Calculated properties

formula  system  method  remark  result
SiBrI surface species on a TaSi2(10-12) slab with silicon termination  -  RPBE//rev-vdW-DF2  the same calculation in rev-vdW-DF2 missed its lab check; some starts fell apart, so it may be short-lived  formation energy (against HBr(g), SiH4(g), HI(g) and H2(g)) -1.38 eV
CHCHO adsorbate on Mo(110)  -  r²SCAN+rVV10//rev-vdW-DF2  the same calculation in rev-vdW-DF2 missed its lab check  formation energy (against CH4(g), H2O(g) and H2(g)) 1.09 eV
substitutional Cl on the O site in amorphous In-Ga-O (In:Ga = 3:1)  in place of an O atom that was bonded to Ga at 1.84 and 1.88 Å and In at 2.18 Å, Fermi level at the bottom of the conduction band, with 1/2 Cl2 and 1/2 O2 as references  r2SCAN meta-GGA  a learned potential made the glass; not checked against measurements; one site in one model; the ion has left its site, so it's more like an interstitial near a neutral vacancy; in a larger cell the conduction band may take its electrons  formation energy (charge -1) 3.68 eV
Mo(CO)4 adsorbed on Si-terminated hexagonal MoSi2(10-11)  -  rev-vdW-DF2  this method missed its lab check  formation energy (against Mo(s), CH4(g), H2O(g) and H2(g)) 5.96 eV